Simulation summary

Q: What does r²SCAN-D4/SMD//B3LYP-D4 with no outer waters give for the aqueous conversion of [Mn(C2HO4)(H2O)4]⁺ (octahedral, sextet, ligand bound by 2 carboxyl O, protonated at carboxyl O) to [Mn(C2HO4)(H2O)5]⁺ (octahedral, sextet, ligand bound by 1 carboxyl O, protonated at carboxyl O) (balanced by liquid water; ligand, in any protonation state: oxalate) (remark: not checked against measurements)?
A: The ΔG° at 25 °C is 1.9 kJ/mol.

Task: estimate the LC-ωPBE-D3(BJ)/SMD//B3LYP-D4 with no outer waters result for the aqueous conversion of [As(C2H3O2)2(OH)] (trigonal pyramidal, singlet, ligand bound by 2 carboxyl O) to [As(C2H3O2)2(OH)(H2O)] (seesaw, singlet, ligand bound by 2 carboxyl O) (balanced by liquid water; ligand, in any protonation state: acetate) (remark: not checked against measurements).
Answer: ΔG° at 25 °C 27.3 kJ/mol

Q: What does PBE0-D3(BJ)/SMD//B3LYP-D4 with no outer waters give for the aqueous conversion of [Te(C3H3O4)(OH)3] (seesaw, singlet, ligand bound by 1 carboxyl O, protonated at carboxyl O) to [Te(C3H3O4)(OH)3(H2O)] (square pyramidal, singlet, ligand bound by 1 carboxyl O, protonated at carboxyl O) (balanced by liquid water; ligand, in any protonation state: malonate) (remark: not checked against measurements)?
A: The ΔG° at 25 °C is 20.1 kJ/mol.

Q: What does r²SCAN-D4/SMD//B3LYP-D4 with no outer waters give for the aqueous conversion of [Ru(C2H7NO)2(H2O)2]²⁺ (octahedral, singlet, ligand bound by 2 alcohol OH and 2 amine N, protonated at coordinated alcohol O ×2) to [Ru(C2H7NO)2(H2O)3]²⁺ (octahedral, singlet, ligand bound by 1 alcohol OH and 2 amine N, protonated at alcohol O and coordinated alcohol O) (balanced by liquid water; ligand, in any protonation state: ethanolamine) (remark: not checked against measurements)?
A: The ΔG° at 25 °C is 17.3 kJ/mol.

Q: What does ωB97M-V/SMD//B3LYP-D4 with no outer waters give for the aqueous conversion of [Zr(C4H4O5)(OH)2(H2O)2] (distorted pentagonal bipyramidal, singlet, ligand bound by 1 alcohol OH and 2 carboxyl O, protonated at coordinated alcohol O) to [Zr(C4H5O5)(OH)3(H2O)] (octahedral, singlet, ligand bound by 1 alcohol OH and 1 carboxyl O, protonated at carboxyl O and coordinated alcohol O) (balanced by liquid water; ligand, in any protonation state: L-malate) (remark: not checked against measurements)?
A: The ΔG° at 25 °C is 8.8 kJ/mol.

Task: estimate the ωB97M-V/SMD//B3LYP-D4 with 12 explicit outer waters and a learned potential's vibrations result for the aqueous conversion of [Zn(C3H4N2)2(OH)(H2O)2]⁺ (trigonal bipyramidal, singlet, ligand bound by 2 ring N, protonated at ring N ×2) to [Zn(C3H3N2)(C3H4N2)(H2O)3]⁺ (trigonal bipyramidal, singlet, ligand bound by 2 ring N, protonated at ring N) (balanced by liquid water; ligand, in any protonation state: pyrazole) (remark: not checked against measurements; unsure by about 10 kJ/mol).
Answer: ΔG° at 25 °C 16.0 kJ/mol

Q: What does LC-ωPBE-D3(BJ)/SMD//B3LYP-D4 with no outer waters give for the aqueous conversion of [MoO3(C7H4O3)(H2O)]²⁻ (distorted octahedral, singlet, ligand bound by 1 carboxyl O and 1 phenolic O) to [MoO3(C7H4O3)]²⁻ (trigonal bipyramidal, singlet, ligand bound by 1 carboxyl O and 1 phenolic O) (balanced by liquid water; ligand, in any protonation state: salicylate) (remark: not checked against measurements)?
A: The ΔG° at 25 °C is -14.9 kJ/mol.

Q: What does LC-ωPBE-D3(BJ)/SMD//B3LYP-D4 with no outer waters give for the aqueous conversion of [Ba(C6H4O2)(H2O)6] (distorted dodecahedral, singlet, ligand bound by 2 phenolic O) to [Ba(C6H4O2)(H2O)5] (capped trigonal prismatic, singlet, ligand bound by 2 phenolic O) (balanced by liquid water; ligand, in any protonation state: catecholate) (remark: not checked against measurements)?
A: The ΔG° at 25 °C is -6.7 kJ/mol.

Q: What does ωB97M-V/SMD//B3LYP-D4 with no outer waters give for the aqueous conversion of [TiCl(OH)2(H2O)3] (octahedral, doublet) to [TiCl(OH)2(H2O)2] (trigonal bipyramidal, doublet) (balanced by liquid water) (remark: not checked against measurements)?
A: The ΔG° at 25 °C is 0.5 kJ/mol.

Task: estimate the ωB97M-V/SMD//B3LYP-D4 with no outer waters result for the aqueous conversion of [Cu(NH3)5(H2O)]³⁺ (octahedral, triplet) to [Cu(NH3)5(H2O)]³⁺ (octahedral, singlet) (remark: not checked against measurements).
Answer: ΔG° at 25 °C 5.7 kJ/mol

Task: estimate the ωB97M-V/SMD//B3LYP-D4 with no outer waters result for the aqueous conversion of [Ru(NH3)6(H2O)]⁴⁺ (capped trigonal prismatic, singlet) to [Ru(NH3)6]⁴⁺ (octahedral, triplet) (balanced by liquid water) (remark: not checked against measurements).
Answer: ΔG° at 25 °C 14.3 kJ/mol

Task: estimate the LC-ωPBE-D3(BJ)/SMD//B3LYP-D4 with no outer waters result for the aqueous conversion of [Ce(C2O4)(OH)(H2O)5]⁺ (square antiprismatic, singlet, ligand bound by 2 carboxyl O) to [CeO(C2HO4)(H2O)4]⁺ (pentagonal bipyramidal, singlet, ligand bound by 2 carboxyl O, protonated at carboxyl O) (balanced by liquid water; ligand, in any protonation state: oxalate) (remark: not checked against measurements).
Answer: ΔG° at 25 °C -19.4 kJ/mol

Task: estimate the ωB97M-V/SMD//B3LYP-D4 with no outer waters result for the aqueous conversion of [Bi(NH2OH)2(H2O)6]³⁺ (distorted dodecahedral, singlet, ligand bound by 2 O on N, protonated at amine N ×2) to [Bi(NH2OH)2(H2O)5]³⁺ (capped trigonal prismatic, singlet, ligand bound by 2 O on N, protonated at amine N ×2) (balanced by liquid water; ligand, in any protonation state: hydroxylamine) (remark: not checked against measurements).
Answer: ΔG° at 25 °C -5.8 kJ/mol

Task: estimate the LC-ωPBE-D3(BJ)/SMD//B3LYP-D4 with no outer waters result for the aqueous conversion of [Pt(C2H7NO)2]²⁺ (square planar, singlet, ligand bound by 2 alcohol OH and 2 amine N, protonated at coordinated alcohol O ×2) to [Pt(C2H7NO)2(H2O)2]²⁺ (square planar, singlet, ligand bound by 2 amine N, protonated at alcohol O ×2) (balanced by liquid water; ligand, in any protonation state: ethanolamine) (remark: not checked against measurements).
Answer: ΔG° at 25 °C 26.5 kJ/mol

Q: What does LC-ωPBE-D3(BJ)/SMD//B3LYP-D4 with no outer waters give for the aqueous conversion of [La(C4H5O6)(H2O)7]²⁺ (square antiprismatic, singlet, ligand bound by 1 carboxyl O, protonated at alcohol O ×2 and carboxyl O) to [La(C4H5O6)(H2O)5]²⁺ (square antiprismatic, singlet, ligand bound by 2 alcohol OH and 1 carboxyl O, protonated at carboxyl O and coordinated alcohol O ×2) (balanced by liquid water; ligand, in any protonation state: L-tartrate) (remark: not checked against measurements)?
A: The ΔG° at 25 °C is -11.6 kJ/mol.

Task: estimate the ωB97M-V/SMD//B3LYP-D4 with 12 explicit outer waters and a learned potential's vibrations result for the aqueous conversion of [Cd(CH2N5)(OH)(H2O)4] (octahedral, singlet, ligand bound by 1 ring N) to [Cd(CH2N5)(OH)(H2O)3] (trigonal bipyramidal, singlet, ligand bound by 1 ring N) (balanced by liquid water; ligand, in any protonation state: 5-aminotetrazolate) (remark: not checked against measurements; unsure by about 10 kJ/mol).
Answer: ΔG° at 25 °C 11.0 kJ/mol

Task: estimate the r²SCAN-D4/SMD//B3LYP-D4 with no outer waters result for the aqueous conversion of [In(C3H7NO2)(OH)(H2O)4]²⁺ (octahedral, singlet, ligand bound by 1 carboxyl O, protonated at amine N) to [In(C3H6NO2)(H2O)4]²⁺ (octahedral, singlet, ligand bound by 1 amine N and 1 carboxyl O) (balanced by liquid water; ligand, in any protonation state: L-alaninate) (remark: not checked against measurements).
Answer: ΔG° at 25 °C 4.3 kJ/mol

Task: estimate the LC-ωPBE-D3(BJ)/SMD//B3LYP-D4 with no outer waters result for the aqueous conversion of [Ta(C6H5O)(OH)5]⁻ (octahedral, singlet, ligand bound by 1 phenolic O) to [TaO(C6H5O)(OH)3]⁻ (square pyramidal, singlet, ligand bound by 1 phenolic O) (balanced by liquid water; ligand, in any protonation state: phenolate) (remark: not checked against measurements).
Answer: ΔG° at 25 °C 2.2 kJ/mol